Calculated properties

pair of neutral Re and Ir atoms in vacuum, lowest potential curve found, separated-atom asymptote set to zero by scalar-relativistic PBE0 (remark: not checked against measurements) => interaction energy at a separation of 1 Å 292.8 eV